Simulation summary

compound & symmetry & system & functional & remark & result \\
\hline
adsorbate-free wurtzite-structure ZnO(10$\bar{1}$0) & - & ordered monolayer of the sulfonic acid C18H38O3S (R-SO3H → RSO3* + H*, R = octadecyl, H* on a surface anion), 2.39 molecules/nm², 2 per cell & BEEF-vdW on rev-vdW-DF2 geometries & not checked against measurements & reaction energy per molecule (from the uncoated surface and the gas, negative if favourable) -3.77 eV \\
cubic Ni$_3$Si & Pm$\bar{3}$m, cubic & L1₂ structure, shear on (111) along [11$\bar{2}$], all other stresses relaxed & r²SCAN & past the first instability in r2SCAN & true shear stress (at 21% shear strain) 7.77 GPa \\